Crystal & Case & Theory & Remark & Result \\
\hline
α-quartz SiO$_2$(10$\bar{1}$0) bearing 7.6 vicinal Si-OH per nm² & surface O atom (bonded to Si, and to W of the adsorbate; 0.1 Å above the adsorbate-free surface's top heavy atom) beside the adsorbed product of the step O-H* + WF6 → O-WF5* + HF, coverage 0.76 × 10¹⁴ cm⁻² & HSE06 ΔSCF on r2SCAN+rVV10 geometries & its lab check passed, but had no case like this; the product may have lower forms & BE(O 1s) relative to E$_{vac}$ of the surface prior to adsorption (single-line experimental calibration) 538.64 eV; O 1s relative binding energy (substrate line set to zero) 0.55 eV \\
bare monoclinic HfO2(-111) & surface O atom (bonded to 2 Hf, and to Ge of the adsorbate; 0.1 Å above the adsorbate-free surface's top heavy atom) beside reacted GeCl4 (split into Cl3Ge (on Hf and O) and Cl (on Hf)), coverage 0.76 per nm² & r2SCAN ΔSCF on r2SCAN+rVV10 geometries & its lab check passed, but had no case like this; other products may be lower & BE(O 1s) relative to E$_{vac}$ of the surface prior to adsorption (single-line experimental calibration) 536.81 eV; O 1s relative binding energy (substrate line set to zero) 1.32 eV; O 1s CLS in the initial-state approximation, relative to the substrate peak 0.98 eV; ΔBE_final(O 1s) vs. substrate peak 0.34 eV \\